First-principles data

zinc selenide (ZnSe) (space group F-43m, #216), 90° Shockley partial dislocation, Burgers vector 1/6⟨112⟩, line along ⟨110⟩, glide plane (111), core structure: glide set, unreconstructed, dipole array with cores 19 Å apart by HSE06 on r²SCAN geometries (remark: not checked against measurements) => average line energy of the Se- and Zn-terminated dislocation cores, sum of core, elastic strain and fault terms 0.515 eV/Å
amorphous indium gallium zinc oxide with an atomic ratio of In:Ga:Zn = 1:2:1, Zn atom (neighbours O at 1.94, 2.01, 2.05 and 2.06 Å; nearest metal Zn at 2.99 Å), melt-quench model no. 2, without defects by r2SCAN (remark: not checked against measurements; a learned potential made the glass) => initial-state Zn 1s core-level shift (CLS) from the mean Zn binding energy in the defect-free film 0.25 eV